HISS run on Na4Au2PAs [Amm2] (remark: doubtful) finished: electron effective mass m* = 0.19 m_0
r2SCAN-L run on Ba3Sc3Ge2SbO14 [P321] finished: electron effective mass m* = 0.69 m_0
HISS run on Ba5SrS2Se4 [C2/m] (remark: doubtful) finished: electron effective mass m* = 0.41 m_0
WC run on Cd6SeTe5 [P-4m2] finished: electron effective mass m* = 0.05 m_0
DFT (LDA) run on cesium magnesium silver telluride CsMgAgTe2 [I-4m2] finished: electron effective mass m* = 0.16 m_0
DFT-PBEsol run on RbTlSiSe3 [P1] finished: electron effective mass m* = 0.62 m_0
SG4 run on In3AlP3Sb [R3m] finished: electron effective mass m* = 0.08 m_0
DFT-PBEsol run on yttrium lutetium tungsten oxide Y3Lu3WO12 [R3] (remark: doubtful) finished: electron effective mass m* = 4.55 m_0
optPBE-vdW run on Zn2SbBr [I-42d] finished: electron effective mass m* = 0.09 m_0
DFT-PBEsol run on MgCdSnSeS2 [Cm] (remark: doubtful) finished: electron effective mass m* = 0.26 m_0
TASK run on Mg4SeO3 [Pm-3m] finished: electron effective mass m* = 0.34 m_0
OFR2 run on MgCd3Te2S2 [Fmm2] finished: electron effective mass m* = 0.14 m_0